First-principles data

Sn8TiHf3 (#89) by r2SCAN (remark: doubtful: the cell and its end members may not have kept one structure) => mixing energy relative to HfSn2 and TiSn2 in the I4/mcm structure 2.956 meV atom⁻¹
Sn4TiHf (#97) by PBEsol (remark: doubtful: the cell and its end members may not have kept one structure) => mixing energy relative to HfSn2 and TiSn2 in the I4/mcm structure 8.674 meV atom⁻¹